DFT (r2SCAN) predicts that Ag1 Ca1 Gd1 S3 [C2/m, No. 12] has an electron effective mass for density of states calculations of 0.53 m₀, a CB effective density of states at 300 K of 9.7e+18 cm^-3, a separation between the lowest conduction band and the next one of the same spin of 0.76 eV, a hole effective mass m$_h$* of 0.63 m₀, an effective hole mass for density of states calculations of 1.3 m₀ and a valence-band effective DOS at 300 K of 3.9e+19 cm^-3.

DFT (r2SCAN) predicts that Na1 O9 P3 Sr1 [P-1, No. 2] has an electron effective mass for density of states calculations of 0.52 m₀, a CB effective density of states at 300 K of 9.3e+18 cm^-3, an energy distance from the lowest conduction band to the next of 1.87 eV, a hole effective mass m$_h$* of 7.6 m₀, an effective hole mass for density of states calculations of 8.5 m₀ and a valence-band effective DOS at 300 K of 6.2e+20 cm^-3.

DFT (r2SCAN) gives At1 La1 Na2 O6 [R-3, No. 148] an electron effective mass for density of states calculations of 1.7 m₀, a CB effective density of states at 300 K of 5.7e+19 cm^-3, an energy distance from the lowest conduction band to the next of 4.07 eV, a hole effective mass m$_h$* of 3.1 m₀, an effective hole mass for density of states calculations of 7.1 m₀ and a valence-band effective DOS at 300 K of 4.8e+20 cm^-3.

r²SCAN+rVV10 gives Cr1 K3 Pu2 Te6 [C2/m, No. 12] an electron effective mass for density of states calculations of 5.0 m₀, a CB effective density of states at 300 K of 2.8e+20 cm^-3, a separation between the lowest conduction band and the next one of the same spin of 0.00 eV, an absolute energy difference between the majority- and minority-spin conduction band edges of 1.19 eV, a hole effective mass m$_h$* of 0.39 m₀ and an effective hole mass for density of states calculations of 0.37 m₀.

DFT (r2SCAN) predicts that Cs2Na3H5 [C2/m] has an electron effective mass for density of states calculations of 0.92 m₀, a CB effective density of states at 300 K of 2.2e+19 cm^-3, an energy distance from the lowest conduction band to the next of 0.40 eV, a hole effective mass m$_h$* of 4.1 m₀, an effective hole mass for density of states calculations of 5.5 m₀ and a valence-band effective DOS at 300 K of 3.2e+20 cm^-3.

DFT (r2SCAN) predicts that Mg1 O6 Si2 Sr1 [C2/c, No. 15] has an electron effective mass for density of states calculations of 0.48 m₀, a CB effective density of states at 300 K of 8.4e+18 cm^-3, an energy distance from the lowest conduction band to the next of 2.21 eV, a hole effective mass m$_h$* of 5.3 m₀, an effective hole mass for density of states calculations of 12 m₀ and a valence-band effective DOS at 300 K of 9.8e+20 cm^-3.

r²SCAN+U gives MnCmGeO5 [P-1] an electron effective mass for density of states calculations of 4.4 m₀, a CB effective density of states at 300 K of 2.3e+20 cm^-3, a separation between the lowest conduction band and the next one of the same spin of 1.00 eV, an absolute energy difference between the majority- and minority-spin conduction band edges of 1.47 eV, a hole effective mass m$_h$* of 3.0 m₀ and an effective hole mass for density of states calculations of 2.1 m₀.

r²SCAN+rVV10 gives Ba3AlP3 [Cmce] an electron effective mass for density of states calculations of 0.81 m₀, a CB effective density of states at 300 K of 1.8e+19 cm^-3, an energy distance from the lowest conduction band to the next of 0.33 eV, a hole effective mass m$_h$* of 1.0 m₀, an effective hole mass for density of states calculations of 2.1 m₀ and a valence-band effective DOS at 300 K of 7.7e+19 cm^-3.

r²SCAN+rVV10 predicts that RbCeGeS4 [P21/m] has an electron effective mass for density of states calculations of 28 m₀, a CB effective density of states at 300 K of 3.7e+21 cm^-3, a separation between the lowest conduction band and the next one of the same spin of 0.01 eV, an effective hole mass for density of states calculations of 23 m₀, a valence-band effective DOS at 300 K of 2.8e+21 cm^-3 and a separation of the two highest valence bands in the VBM spin channel of 0.02 eV.

r²SCAN+rVV10 gives Br5 F1 Rb6 [C2/m, No. 12] an electron effective mass for density of states calculations of 0.39 m₀, a CB effective density of states at 300 K of 6.2e+18 cm^-3, an energy distance from the lowest conduction band to the next of 1.86 eV, a hole effective mass m$_h$* of 4.5 m₀, an effective hole mass for density of states calculations of 6.6 m₀ and a valence-band effective DOS at 300 K of 4.2e+20 cm^-3.

DFT (r2SCAN) gives Nd4 O4 Se3 [Amm2, No. 38] an electron effective mass for density of states calculations of 0.73 m₀, a CB effective density of states at 300 K of 1.6e+19 cm^-3, an energy distance from the lowest conduction band to the next of 1.33 eV, a hole effective mass m$_h$* of 0.66 m₀, an effective hole mass for density of states calculations of 1.3 m₀ and a valence-band effective DOS at 300 K of 3.7e+19 cm^-3.

r²SCAN+rVV10 predicts that Fr2PdCl5 [P4/mmm] has an electron effective mass for density of states calculations of 2.7 m₀, a CB effective density of states at 300 K of 1.1e+20 cm^-3, a separation between the lowest conduction band and the next one of the same spin of 0.25 eV, a hole effective mass m$_h$* of 0.14 m₀, an effective hole mass for density of states calculations of 3.1 m₀ and a valence-band effective DOS at 300 K of 1.3e+20 cm^-3.

DFT (r2SCAN) predicts that Mg3Sn2O7 [Cmc21] has an electron effective mass for density of states calculations of 0.33 m₀, a CB effective density of states at 300 K of 4.7e+18 cm^-3, an energy distance from the lowest conduction band to the next of 2.03 eV, a hole effective mass m$_h$* of 7.0 m₀, an effective hole mass for density of states calculations of 13 m₀ and a valence-band effective DOS at 300 K of 1.1e+21 cm^-3.

DFT (r2SCAN) gives weberite-type La$_3$TaO$_7$ an electron effective mass for density of states calculations of 4.0 m₀, a CB effective density of states at 300 K of 2e+20 cm^-3, an energy distance from the lowest conduction band to the next of 0.03 eV, a hole effective mass m$_h$* of 2.2 m₀, an effective hole mass for density of states calculations of 3.7 m₀ and a valence-band effective DOS at 300 K of 1.8e+20 cm^-3.

DFT (r2SCAN) predicts that Li1 S4 Sc1 Te1 [Imma, No. 74] has an electron effective mass for density of states calculations of 0.60 m₀, a CB effective density of states at 300 K of 1.2e+19 cm^-3, an energy distance from the lowest conduction band to the next of 0.82 eV, a hole effective mass m$_h$* of 0.46 m₀, an effective hole mass for density of states calculations of 0.51 m₀ and a valence-band effective DOS at 300 K of 9.1e+18 cm^-3.

r²SCAN+U predicts that Am1 Bi1 Fe1 Mn1 O6 [P2$_1$, No. 4] has an electron effective mass for density of states calculations of 1.2 m₀, a CB effective density of states at 300 K of 3.4e+19 cm^-3, a separation between the lowest conduction band and the next one of the same spin of 0.86 eV, an absolute energy difference between the majority- and minority-spin conduction band edges of 0.19 eV, a hole effective mass m$_h$* of 32 m₀ and an effective hole mass for density of states calculations of 17 m₀.

DFT (r2SCAN) gives Gd2 Li6 N6 U1 [P-31m, No. 162] an electron effective mass for density of states calculations of 5.1 m₀, a CB effective density of states at 300 K of 2.9e+20 cm^-3, a separation between the lowest conduction band and the next one of the same spin of 0.06 eV, a hole effective mass m$_h$* of 1.3 m₀, an effective hole mass for density of states calculations of 1.3 m₀ and a valence-band effective DOS at 300 K of 3.8e+19 cm^-3.

DFT (r2SCAN) predicts that KGe(CO3)(PO4) [P21] has an electron effective mass for density of states calculations of 0.77 m₀, a CB effective density of states at 300 K of 1.7e+19 cm^-3, an energy distance from the lowest conduction band to the next of 0.84 eV, an effective hole mass for density of states calculations of 35 m₀, a valence-band effective DOS at 300 K of 5.2e+21 cm^-3 and an energy separation between the two highest valence bands of 0.00 eV.

DFT (r2SCAN) predicts that wurtzite GaAs [P63mc] has an electron effective mass for density of states calculations of 0.062 m₀, a CB effective density of states at 300 K of 3.9e+17 cm^-3, an energy distance from the lowest conduction band to the next of 0.04 eV, a hole effective mass m$_h$* of 0.55 m₀, an effective hole mass for density of states calculations of 0.87 m₀ and a valence-band effective DOS at 300 K of 2e+19 cm^-3. Measurements on GaAs (phase not stated) find a hole mass of 0.082 m_e (4 K).

DFT (r2SCAN) gives Bi1 H1 O12 P4 [P-1, No. 2] an electron effective mass for density of states calculations of 3.5 m₀, a CB effective density of states at 300 K of 1.6e+20 cm^-3, an energy distance from the lowest conduction band to the next of 0.08 eV, a hole effective mass m$_h$* of 18 m₀, an effective hole mass for density of states calculations of 15 m₀ and a valence-band effective DOS at 300 K of 1.5e+21 cm^-3.

r²SCAN+rVV10 predicts that C$_{14}$H$_{14}$CdCl$_2$N$_2$O$_4$ [P-1, No. 2] has an electron effective mass for density of states calculations of 3.7 m₀, a CB effective density of states at 300 K of 1.8e+20 cm^-3, an energy distance from the lowest conduction band to the next of 0.09 eV, a hole effective mass m$_h$* of 3.1 m₀, an effective hole mass for density of states calculations of 4.3 m₀ and a valence-band effective DOS at 300 K of 2.2e+20 cm^-3.

DFT (r2SCAN) predicts that Ca1 Hg1 O4 Pb1 [P2/m, No. 10] has an electron effective mass for density of states calculations of 0.24 m₀, a CB effective density of states at 300 K of 2.9e+18 cm^-3, an energy distance from the lowest conduction band to the next of 1.96 eV, a hole effective mass m$_h$* of 3.4 m₀, an effective hole mass for density of states calculations of 3.3 m₀ and a valence-band effective DOS at 300 K of 1.5e+20 cm^-3.

r²SCAN+rVV10 gives Ga3AsTeSe2 [Cm] an electron effective mass for density of states calculations of 0.12 m₀, a CB effective density of states at 300 K of 1e+18 cm^-3, an energy distance from the lowest conduction band to the next of 1.34 eV, a hole effective mass m$_h$* of 0.47 m₀, an effective hole mass for density of states calculations of 1.0 m₀ and a valence-band effective DOS at 300 K of 2.5e+19 cm^-3.

r²SCAN+rVV10 gives CsCdInBr6 [P312] an electron effective mass for density of states calculations of 0.67 m₀, a CB effective density of states at 300 K of 1.4e+19 cm^-3, an energy distance from the lowest conduction band to the next of 1.11 eV, a hole effective mass m$_h$* of 4.4 m₀, an effective hole mass for density of states calculations of 15 m₀ and a valence-band effective DOS at 300 K of 1.4e+21 cm^-3.

r²SCAN+rVV10 gives C$_{21}$H$_{23}$NO$_5$S [P1, No. 1] an electron effective mass for density of states calculations of 8.2 m₀, a CB effective density of states at 300 K of 5.9e+20 cm^-3, an energy distance from the lowest conduction band to the next of 0.83 eV, a hole effective mass m$_h$* of 10 m₀, an effective hole mass for density of states calculations of 12 m₀ and a valence-band effective DOS at 300 K of 1e+21 cm^-3.

r²SCAN+rVV10 predicts that F8 O2 Sb1 Tc1 [P2$_1$/c, No. 14] has an electron effective mass for density of states calculations of 24 m₀, a CB effective density of states at 300 K of 2.9e+21 cm^-3, an energy distance from the lowest conduction band to the next of 0.00 eV, an effective hole mass for density of states calculations of 25 m₀, a valence-band effective DOS at 300 K of 3.1e+21 cm^-3 and an energy separation between the two highest valence bands of 0.00 eV.

DFT (r2SCAN) gives Ba3 O6 P1 [Cm, No. 8] an electron effective mass for density of states calculations of 12 m₀, a CB effective density of states at 300 K of 1.1e+21 cm^-3, a separation between the lowest conduction band and the next one of the same spin of 0.00 eV, a hole effective mass m$_h$* of 37 m₀, an effective hole mass for density of states calculations of 15 m₀ and a valence-band effective DOS at 300 K of 1.4e+21 cm^-3.

DFT (r2SCAN) gives K1 O12 P3 Pd2 [R-3, No. 148] an electron effective mass for density of states calculations of 11 m₀, a CB effective density of states at 300 K of 9e+20 cm^-3, an energy distance from the lowest conduction band to the next of 0.00 eV, a hole effective mass m$_h$* of 6.0 m₀, an effective hole mass for density of states calculations of 12 m₀ and a valence-band effective DOS at 300 K of 1e+21 cm^-3.

DFT (r2SCAN) predicts that Au2 Cs3 K1 O1 [Immm, No. 71] has an electron effective mass for density of states calculations of 0.92 m₀, a CB effective density of states at 300 K of 2.2e+19 cm^-3, an energy distance from the lowest conduction band to the next of 0.22 eV, a hole effective mass m$_h$* of 1.1 m₀, an effective hole mass for density of states calculations of 4.6 m₀ and a valence-band effective DOS at 300 K of 2.5e+20 cm^-3.

DFT (r2SCAN) gives zinc sulphide [P3m1, No. 156] an electron effective mass for density of states calculations of 0.20 m₀, a CB effective density of states at 300 K of 2.3e+18 cm^-3, an energy distance from the lowest conduction band to the next of 0.01 eV, a hole effective mass m$_h$* of 1.3 m₀, an effective hole mass for density of states calculations of 1.9 m₀ and a valence-band effective DOS at 300 K of 6.3e+19 cm^-3. In experiments on ZnS (phase not stated), the hole mass is 0.57 m_e (weighted average).

DFT (r2SCAN) predicts that Cu1 Sc1 Se2 [C2/m, No. 12] has an electron effective mass for density of states calculations of 2.6 m₀, a CB effective density of states at 300 K of 1.1e+20 cm^-3, an energy distance from the lowest conduction band to the next of 0.16 eV, a hole effective mass m$_h$* of 0.60 m₀, an effective hole mass for density of states calculations of 0.65 m₀ and a valence-band effective DOS at 300 K of 1.3e+19 cm^-3.

r²SCAN+rVV10 predicts that Ag1 Cl8 Pu2 Rb1 [P2/m, No. 10] has an electron effective mass for density of states calculations of 17 m₀, a CB effective density of states at 300 K of 1.7e+21 cm^-3, a separation between the lowest conduction band and the next one of the same spin of 0.16 eV, an effective hole mass for density of states calculations of 32 m₀, a valence-band effective DOS at 300 K of 4.6e+21 cm^-3 and a separation of the two highest valence bands in the VBM spin channel of 0.08 eV.